Relaxed structures from a DFT study of the aqueous cleavage of the Si-O bond of SiF3-OSi(OH)3 (a cluster model of SiO2) by F⁻; no further explicit waters

They can include metastable forms and fragments. Learned potentials proposed many of the starting structures.

The reactants' complex (4 F, 3 H, 4 O and 2 Si atoms, charge -1, singlet), relaxed in B3LYP-D4 in a continuum of water:
13
pbc="F F F"
O -1.842 0.121 -1.644
Si -0.273 0.28 -1.187
O 0.241 1.687 -1.845
O 0.689 -0.918 -1.593
O -0.278 0.449 0.47
Si 0.18 0.103 1.936
F -0.249 -1.345 2.418
F -0.511 1.105 2.96
F 1.737 0.263 2.188
F 1.751 -2.068 0.159
H -2.336 -0.653 -1.334
H -0.328 2.468 -1.776
H 1.219 -1.492 -0.752

The products' complex (4 F, 3 H, 4 O and 2 Si atoms, charge -1, singlet), relaxed in B3LYP-D4 in a continuum of water:
13
pbc="F F F"
O -1.501 -0.694 -0.212
Si -1.064 0.895 -0.49
O -2.469 1.766 -0.766
O -0.55 1.266 1.057
O -0.042 1.141 -1.653
Si 2.109 -1.385 0.397
F 1.086 -1.611 1.567
F 3.399 -2.241 0.687
F 1.496 -1.861 -0.969
F 2.523 0.127 0.32
H -1.67 -1.22 -1.007
H -3.161 1.674 -0.094
H -0.157 2.143 1.165

An intermediate (4 F, 3 H, 4 O and 2 Si atoms, charge -1, singlet), relaxed in B3LYP-D4 in a continuum of water:
13
pbc="F F F"
O 0.075 -0.924 -2.396
Si 0.452 -0.924 -0.805
O -0.507 -1.949 0.042
O 1.999 -1.446 -0.834
O 0.338 0.564 -0.164
Si -0.422 1.494 0.968
F -1.804 2.282 0.587
F 0.465 2.855 0.527
F 0.183 1.605 2.485
F -1.385 0.178 1.507
H -0.83 -0.695 -2.654
H -1.034 -1.498 0.729
H 2.468 -1.543 0.007
